First-principles data

additional C atom in a-Ta4N5, in one cell, at the highest saddle of the easiest endless path, with nearby atoms N 1.44, Ta 2.03, Ta 2.16, Ta 2.26, Ta 2.44 Å away, without zero-point energy by PBEsol on rescaled r2SCAN geometries (remark: not checked against measurements; for H in metallic glasses such barriers are mostly above the measured ones; a learned potential made the glass) => activation energy of permeation (per atom, from diamond) 2.91 eV
cobalt disilicide (Fm-3m), iron on the cobalt site (Fe_Co) by r2SCAN (remark: not checked against measurements) => formation energy relative to that of Fe's most stable site (extreme Co-rich limit, where a native defect costs no energy) 0.73 eV, formation energy relative to that of Fe's most stable site (extreme Si-rich limit, where a native defect costs no energy) 0.00 eV, formation energy relative to that of Fe's most stable site (chemical potentials midway between their two extremes) 0.26 eV
vanadium on W's site in free-standing monolayer 2H-WTe2 by HSE06 (remark: a hybrid suits the metal reservoir poorly; not checked against measurements) => formation energy when neutral (from bcc V and bcc W) -0.59 eV
nickel monoaluminide (Pm-3m), V_Ni–S complex by r2SCAN (remark: not checked against measurements) => log10 of the vacancies per host atom needed to trap half of the S (100 °C) -36.7, log10 of the vacancies per host atom needed to trap half of the S (400 °C) -20.4, log10 of the vacancies per host atom needed to trap half of the S (800 °C) -12.8
free-standing HfO2 slab (parent phase: polar orthorhombic Pca21, orientation: (111), cation layers: 5), P ∥ c, 3 H2O(ads) per face and 1 H⁺ transferred (+ face → − face) per 45 Å² cell by one-shot HSE06 on r2SCAN+rVV10 orbitals and geometries (remark: not checked against measurements; sensitive to the arrangement of H; the k-mesh can miss a band edge) => ionisation energy (polarization's positive face) 7.70 eV, ionisation energy (polarization's negative face) 6.74 eV, electron affinity (polarization's positive face) 1.83 eV, electron affinity (polarization's negative face) 0.87 eV, computed band gap (counting any surface states) 5.87 eV
polar Pca2₁ HfO2 containing Y on 12.5% of cation sites together with compensating O-site vacancies on 3.12% of O sites, stress-free, one SQS (Hf28Y4O62), homogeneous switching, polar layers become spacers and spacers become polar by r2SCAN (remark: the same calculation in r2SCAN+rVV10 missed its lab check; real films switch at far lower fields) => intrinsic coercive field from the path's steepest slope (forward) 9.6 MV/cm, intrinsic coercive field from the path's steepest slope (backward) 3.6 MV/cm
β-Si3N4(0001) surface terminated with 6.0 OH nm⁻² and 6.0 NH nm⁻², reaction O-[C3H9Si]* + Ru(EtCp)2 → O-Ru(EtCp)* + [C3H9Si]EtCp (Ru(EtCp)2 = bis(ethylcyclopentadienyl)ruthenium) at a full inhibitor layer of (dimethylamino)trimethylsilane (bound by SiMe3(NMe2) + H* → SiC3H9* + C2H7N; 2.0 per nm²), 1.50 nm² supercell, gas pressure 10 Pa by transition-state theory on ωB97M-V//r2SCAN+rVV10 (remark: not checked against measurements; from a constrained structure, not a true saddle; the final products' energy is unknown; the slab has a lower form; with estimated vibrations) => log10 of the net rate per site in s⁻¹, ignoring competing reactions (150 °C) -58.5, log10 of the net rate per site in s⁻¹, ignoring competing reactions (250 °C) -47.5, log10 of the net rate per site in s⁻¹, ignoring competing reactions (350 °C) -40.1
amorphous In-Ga oxide (In:Ga = 1:1), In atom (bonded to 5 O at 2.05 to 2.19 Å) (the higher in coupling of 2 such), defect-free, quenched sample 3 by r2SCAN with semicore states (remark: such values missed their lab check, which had only other elements; a learned potential made the glass) => quadrupole coupling C_Q of ¹¹⁵In 289 MHz
gaseous CFBr2, name: dibromofluoromethyl radical by B2GP-PLYP-D3(BJ)//ωB97X-D3(BJ) => adiabatic ionization energy 7.97 eV
surface dissociation step CH3N(CH3)CH2CHN(C)CH3* + * → CH3N(CH2)CH2CHN(C)CH3* + H* on Al/Co-terminated CoAl(110) by RPBE//rev-vdW-DF2 (remark: not checked against measurements) => reaction energy (each species adsorbed separately) -0.14 eV
IGZO (P2/m), phosphorus on the oxygen site (P_O), ordered cation arrangement, at the O site with 3 In and 1 Zn nearest neighbours, mean distance 2.12 Å, net magnetization 0 μB in charge state +7 and 1 μB in charge state +6, metastable structure in charge state +6 by HSE06 (remark: it has rearranged away from the named sites; one charge is never the lowest (negative U); an unsure charge correction; from an extrapolated curve; such barriers missed their lab check, and real ones can be far lower) => classical capture barrier from the configuration-coordinate curves (electron capture at charge +7) 0.01 eV, Marcus capture barrier (electron capture at charge +7) 0.00 eV, Marcus capture barrier (hole capture at charge +6) 0.10 eV
amorphous oxide with a metal composition of In:Ga:Zn = 4:2:3, In atom (bonded to 5 O; 3.70 Å from the defect) at an O vacancy holding one H (charge +1; as H on metal; the missing O was bonded to 1 In, 1 Ga and 2 Zn; nearest metals Zn at 1.9 Å, Zn at 2.0 Å, Ga at 2.9 Å, Ga at 3.0 Å and In at 3.7 Å) by HSE06 on r2SCAN geometries (remark: such values missed their lab check, which had only other elements; a learned potential made the glass; includes a lasting rearrangement of the glass) => quadrupole coupling C_Q of ¹¹⁵In 347 MHz
the reaction MoO2(NH3)Cl* → MoO2(HCl)(NH2)* on Mo/N-terminated β-Mo2N(001) by rev-vdW-DF2 (remark: this method puts whole depositions too far uphill; a bond is so stretched that an adsorbate may be little more than its pieces) => reaction energy (each species adsorbed separately) 1.48 eV
initially bare Mo(110), after adsorbing 10.7 Cl per nm², reaction 1/2 Cl2(g) → Cl(surface), 0.84 nm² cell by RPBE//r2SCAN+rVV10 (remark: r2SCAN+rVV10 missed its lab check) => mean reaction energy (from zero up to this coverage) -1.93 eV, mean reaction energy (from 7.2 per nm² up to this coverage) -1.03 eV
the gas-phase dissociative electron attachment e⁻ + ZrOF → ZrF + O⁻ by ωB97M-V//ωB97X-D3(BJ) (remark: not checked against measurements; a ground state's spin is unsure) => thermochemical threshold energy at 0 K 6.05 eV
Si(100) 2×1 with both atoms of every dimer bearing one H, etch step (*Si)2(*SiH)SiH + H2O(g) + NH3(g) → (*Si)2(*SiH)Si(OH) + H2(g) + NH3(g) (H2O replacing H, with NH3 as the proton's relay), cell area 1.18 nm² by transition-state theory on ωB97M-V//r2SCAN+rVV10 (remark: r2SCAN+rVV10 missed its lab check on barriers; the saddle may be that of another motion) => log10 of the rate constant of crossing the barrier in s⁻¹ (from the adsorbed state, 25 °C) -4.6, log10 of the rate constant of crossing the barrier in s⁻¹ (from the adsorbed state, 250 °C) 1.8, log10 of the rate constant of crossing the barrier in s⁻¹ (from the adsorbed state, 600 °C) 5.2
Co at the (10-11)[1-210] symmetric tilt grain boundary in hcp Ru, substituting for Ru, 7.6 solute atoms per nm² by LDA + Landauer transport (remark: the same calculation in r2SCAN missed its lab check on pure metals' clean boundaries; the functionals differ widely on the added resistance; what a magnetic solute adds depends strongly on the functional; the functionals differ on the solute's moment; may not be converged; its magnetic state is unsure) => specific resistance of one spin channel alone (spin up) 0.616 fΩ m², specific resistance of one spin channel alone (spin down) 0.616 fΩ m²
(101) surface of α-cristobalite SiO2 with a single-silanol density of 4.9 nm⁻², N atom (in C9H22N3, which has no bond to the surface; bonded to H and 2 C; donating an H bond to O) of reacted N,N'-diisopropyl-N'',N''-dimethylguanidine (turned into C9H22N3 (with H from the slab, with no bond to the surface)), areal coverage of 0.61 per square nanometer by r2SCAN+rVV10 (remark: other products may be lower) => bond length N-H 1.06 Å, shortest bond length N-C 1.33 Å, longest bond length N-C 1.47 Å, hydrogen-bond length from H to its acceptor (donated to O) 1.63 Å, height above the adsorbate-free surface's top heavy atom 1.9 Å
Mo_5 cluster supported on bare rutile TiO2(110), lowest-energy structure found, unreacted with the surface by rev-vdW-DF2 (remark: the same calculation in r2SCAN+rVV10 missed its lab check; depends on the slab's thickness) => binding energy per atom against isolated adatoms (positive if bound) 1.84 eV, energy to detach one atom as an isolated adatom 2.85 eV, energy per atom relative to the bulk metal 1.88 eV, binding energy per atom against free atoms (positive if bound) 4.88 eV, energy to split into adsorbed clusters of 3 and 2 atoms 3.56 eV
clean Cu(111), ordered monolayer of the phosphonic acid C12H27O3P (R-PO(OH)2 → RPO3* + H2, R = dodecyl), 4.55 molecules per square nanometre, with 1 in the computational cell by rev-vdW-DF2 (remark: this kind of calculation missed its lab check) => monolayer thickness (from the uncoated surface's top atom to the molecules', not counting H) 15.0 Å
bare W(110), reaction Hf(OtBu)4 → C16H35HfO4* + H* (by C-H scission; Hf(OtBu)4 = tetrakis(tert-butoxo)hafnium) at a full inhibitor layer of butylphosphonic acid (bound by BuPO3H2 → PC4H10O3* + ½ H2; 5.4 per nm²), 1.48 nm² cell, gas at 10 Pa by transition-state theory on r2SCAN+rVV10 (remark: not checked against measurements; a surface atom is drawn up, over an unknown barrier; from a constrained structure, not a true saddle; with estimated vibrations) => log10 of the prefactor of the reaction from the adsorbed state in s⁻¹ (250 °C) 9.7, log10 of the rate constant of the reaction from the adsorbed state in s⁻¹ (250 °C) -66.0
bixbyite indium oxide, native oxygen interstitial complexed with silicon on the indium site (O_i–Si_In), energetically preferred configuration in each charge state by HSE06 (remark: not checked against measurements) => transition level above the valence band top at a hydrostatic volume change of -1.5% (+1/-1) 2.331 eV, transition level above the valence band top at a hydrostatic volume change of +1.5% (+1/-1) 2.177 eV, transition level above the valence band top at -2% biaxial strain in the (001) plane in the most favourable orientation (+1/-1) 2.304 eV, transition level above the valence band top at +2% biaxial strain in the (001) plane in the most favourable orientation (+1/-1) 2.093 eV, transition level above the valence band top at -1% strain under uniaxial stress along [110] in the most favourable orientation (+1/-1) 2.239 eV, transition level above the valence band top at +1% strain under uniaxial stress along [110] in the most favourable orientation (+1/-1) 2.198 eV
SiO2/4H-SiC (polar faces), Si atom (bonded to 4 O at 1.57 to 1.76 Å; 2.6 Å from the defect's centre; 5.4 Å into the amorphous SiO2 from the interface at the C face (000-1) of 4H-SiC) at an O vacancy (charge +2; 3.8 Å into the amorphous SiO2 from the interface at the C face (000-1) of 4H-SiC) in a stack by r2SCAN ΔSCF on HSE06 geometries (remark: atoms' shifts narrowly missed their lab check; one small model of the interface; atoms move off their sites; the frozen core made Si's shifts 12% too large in test molecules; includes this model's interface dipole) => core-level Si 2p binding-energy shift (relative to the mean line inside the 4H-SiC without the defect) 4.76 eV
gas-phase dissociative electron attachment e⁻ + TeMe(vinyl) → Te(vinyl)⁻ + CH3 by CCSD(T)//ωB97X-D3(BJ) (remark: not checked against measurements) => thermochemical threshold energy at 0 K 0.26 eV
polar o-ZrO2 with 12.5% of the cations replaced by Ce, zero stress, single Zr28Ce4O64 SQS, homogeneous polarization switching via Pbcm, O ions crossing the cation planes by LDA (remark: not checked against measurements) => switching barrier 133.5 meV per formula unit, energy of the reversed state relative to the start, with the dopants left in place -0.2 meV per formula unit, spontaneous polarization (half the charge switched along c) 71.6 μC/cm²
zinc-blende boron phosphide, antimony on the phosphorus site (Sb_P), neutral defects at 1e20 cm⁻³ by PBEsol (partly with r2SCAN force constants) + T-matrix and Boltzmann transport (remark: the same calculation in r2SCAN missed its lab check) => lattice thermal conductivity at 200 K 229 W/(m K), lattice thermal conductivity at 400 K 118 W/(m K), lattice thermal conductivity at 600 K 84.9 W/(m K)
single-layer AlTe with a GaSe-type structure stacked on polar single-layer α-In2Se3, 1×1 on 1×1 cells, the polar layer strained to fit, as the polar layer's dipole switches from away from GaSe-type AlTe to toward it by optB86b-vdW (remark: not checked against measurements) => change in energy 1.72 meV/Å², change in the electrostatic potential step (vacuum above minus below) 2.036 V, change in the mean electrostatic potential at GaSe-type AlTe's atoms relative to the polar layer's 0.924 V
gas-phase dissociation Nb(O)Me3 → NbMe3 + O by B2GP-PLYP-D3(BJ)//ωB97X-D3(BJ) (remark: not checked against measurements) => bond dissociation energy at 0 K 8.29 eV
H-transfer step from adsorbed CH2C(O)O to the Ir(211) surface, CH2C(O)O* → CHC(O)O* + H* by r2SCAN+rVV10//rev-vdW-DF2 (remark: not checked against measurements) => reaction energy (each species adsorbed separately) -0.29 eV
wurtzite cadmium sulfide (P63mc), antimony on the cadmium site (Sb_Cd) by DD-RSH-CAM => distance from the Sb atom to its nearest neighbour, S (charge +3) 2.34 Å, displacement of the Sb atom from the lattice site (charge +3) 0.03 Å, distance from the Sb atom to its nearest neighbour, S (charge +2) 2.50 Å, displacement of the Sb atom from the lattice site (charge +2) 0.04 Å, distance from the Sb atom to its nearest neighbour, S (charge +1) 2.60 Å, displacement of the Sb atom from the lattice site (charge +1) 0.07 Å
otherwise clean Si(001)-2×1, reaction H* + H* → H2(g) (recombinative desorption) at neighbouring atoms of two dimers in one row (Si-H and C-H), 2.36 nm² cell by transition-state theory on RPBE//r2SCAN+rVV10 (remark: r2SCAN+rVV10 missed its lab check on barriers; a state with two lone dangling bonds may have a lower, spin-polarized form) => log10 of the rate constant of crossing the barrier in s⁻¹ (400 °C) -4.2, log10 of the rate constant of crossing the barrier in s⁻¹ (600 °C) -0.1, log10 of the rate constant of crossing the barrier in s⁻¹ (800 °C) 2.5, log10 of the rate constant of crossing the barrier in s⁻¹ (1000 °C) 4.2
amorphous oxide with a metal composition of In:Ga:Zn = 2:2:1, Zn atom (bonded to 4 O; 3.60 Å from the defect) at interstitial H (charge -1; as H on metal; nearest metals In at 1.7 Å, Ga at 2.5 Å, Ga at 2.6 Å, Zn at 3.2 Å and Ga at 3.3 Å) by LAK on r2SCAN geometries (remark: such values missed their lab check; a learned potential made the glass; usually not the lowest form at this charge; includes a lasting rearrangement of the glass) => quadrupole coupling C_Q of ⁶⁷Zn -14.4 MHz